Calculations on a neutral S atom on Si's site in H-covered Si(001)-2×1, strained by −3.0% in its plane (2.22 nm² cell) with RPBE//r²SCAN+rVV10 (remark: r2SCAN+rVV10 missed its lab check; a carrier lies partly on the slab's underside) yield a fourth-layer under-dimer-row segregation energy relative to the ninth layer, negative if favourable of 0.08 eV and a segregation energy from the ninth atomic layer to the sixth atomic layer, negative if favorable of -0.01 eV.